InGaBSb3 [Imm2], (100) surface, 8.3 Å film
functional: hybrid DFT (HSE06)
remark: doubtful: it includes the strain energy of another functional's geometry
surface energy: 0.5 J m-2

(100)-oriented VW$_{8}$ surface [No. 139], film 14.1 angstroms in thickness
functional: hybrid DFT (HSE06)
remark: doubtful: it includes the strain energy of another functional's geometry
surface energy: 4.6 J m-2

ZrNbMn2 [P4/mmm], (110) surface, 6.5 Å film
functional: DFT (r2SCAN)
remark: doubtful: it includes the strain energy of another functional's geometry
surface energy: 1.7 J m-2

(100)-oriented UBiTe surface [No. 129], film 6.5 angstroms in thickness
functional: vdW-DF2
remark: doubtful: it includes the strain energy of another functional's geometry
surface energy: 0.5 J m-2

(110)-oriented Heusler HfPd$_{2}$Sn surface, film 4.6 angstroms in thickness
functional: MACE-MPA-0 (machine-learned potential)
surface energy: 1.0 J m-2

(110)-oriented SrMgLaIn surface [No. 99], film 13.9 angstroms in thickness
functional: hybrid DFT (HSE06)
remark: doubtful: it includes the strain energy of another functional's geometry
surface energy: 0.7 J m-2

(100)-oriented NbPd surface [No. 12], film 9.1 angstroms in thickness
functional: PET-MAD-S 1.6 (machine-learned potential)
surface energy: 2.1 J m-2

(010)-oriented dicopper tin trisulfide surface [No. 44], film 17.1 angstroms in thickness
functional: hybrid DFT (HSE06)
remark: doubtful: it includes the strain energy of another functional's geometry
surface energy: 0.3 J m-2

(110)-oriented HfPdCuIn surface [No. 216], film 6.8 angstroms in thickness
functional: PET-OMAD-S (machine-learned potential)
surface energy: 1.5 J m-2

(10$\bar{1}$0)-oriented IrNi$_{5}$ surface [No. 189], film 3.8 angstroms in thickness
functional: DFT (PBEsol)
surface energy: 2.5 J m-2

Be2Zr [P6/mmm], (11-20) surface, 9.5 Å film
functional: DFT (PBEsol)
surface energy: 2.6 J m-2

(010)-oriented K$_{2}$Li$_{2}$HfSe$_{4}$ surface [No. 12], film 4.0 angstroms in thickness
functional: PET-MAD-S 1.6 (machine-learned potential)
surface energy: 0.3 J m-2